Calculated properties

polar orthorhombic (Pca21) ZrO2 with Ge on 6.25% of the cation sites and Ti on 6.25% of the cation sites, stress-free, one quasi-random Zr28Ge2Ti2O64 cell | PBEsol (remark: not checked against measurements; the polar phase is strongly distorted) | lattice constant a 5.278 Å | lattice constant b 5.008 Å | lattice constant c 5.047 Å
wurtzite AlN with Mg on 25% of the cation sites and Zr on 25% of the cation sites, with the dopants confined to every second basal plane, stress-free, Al24Mg12Zr12N48 cell | r2SCAN (remark: not checked against measurements) | lattice constant a 3.305 Å | lattice constant c 5.178 Å